## Ta3MoAs4P4 [No. 8], niobium substituting for tantalum (NbTa) (next to 5 As, 3 P and 3 Ta), 1 of 9 replaced
r2SCAN results
lattice constant a: 9.069 Å
lattice constant b: 3.362 Å
lattice constant c: 13.30 Å
mean distance from the doped site to its 11 nearest neighbours: 2.816 Å
change in volume per atom: 0.042 %

## ErAgW2O8 [C2/m]
MS1 results
remark: doubtful
calculated widest gap near the Fermi level: 1.889 eV

## MgVO3(010) surface [No. 63], 15.2-Å-thick slab
HSE12s results
net moment: 0.2 μB/atom

## MnCo2Ge [No. 123]
PBEsol results
bulk modulus: 221 GPa

## Ca2LaGa6 [No. 162], neutral missing gallium atom (VGa), simulation box of 54 atoms
LDA results
density of states within about 0.4 eV of the Fermi level: 0.525 states/eV per atom

## Hf2Nb2C3 [P-1]
PET-OMAD-S (machine-learned potential) results
volume: 13 Å³/atom

## Ni3Pt5Si8Ge8 [I4/mmm]
r2SCAN+rVV10 results
density of states within about 0.4 eV of the Fermi level: 0.324 states/eV per atom

## HfZr6In [P4/mmm], neutral Hf interstitial, 32-atom cell
r2SCAN results
density of states within about 0.4 eV of the Fermi level: 1.055 states/eV per atom

## Sc3SbSe2 [No. 15], tellurium substituting for selenium (TeSe) (site 1 of 2), 1 of 12 replaced
PBEsol results
substitution energy: 1.0 eV

## MgAg2AsS4 [No. 82], cadmium substituting for silver (CdAg) (site 2 of 2), 1 of 8 replaced
PBEsol results
density of states within about 0.4 eV of the Fermi level: 0.276 states/eV per atom

## Rb2LiCrI6, (10-10) surface slab, slab thickness of about 14 Å, surface indexed in the ordered cell
HSE03 results
net moment: 0.3 μB/atom

## Ru2Ni5Ge2Si2 [No. 156], platinum substituting for nickel (PtNi) (next to 1 Ge, 3 Ni, 6 Ru and 4 Si), 1 of 15 replaced
PBEsol results
density of states within about 0.4 eV of the Fermi level: 0.606 states/eV per atom

## Au2SiO3 [No. 9]
SCAN results
remark: doubtful
hole mass (harmonic mean over directions): 1.517 m_e

## ScZrSnC [No. 187], neutral scandium antisite on the zirconium site (ScZr), simulation box of 32 atoms
PBEsol results
density of states within about 0.4 eV of the Fermi level: 0.358 states/eV per atom

## CaGe2O5 [Pbam], Au substituting for Ge (6-fold site), 1 in 8
r2SCAN results
net spin moment of the cell: 1 μB
largest spin moment on one atom: 0.365 μB

## Ca2MgCu3Sn4 [C222]
r2SCAN results
density of states within about 0.4 eV of the Fermi level: 0.347 states/eV per atom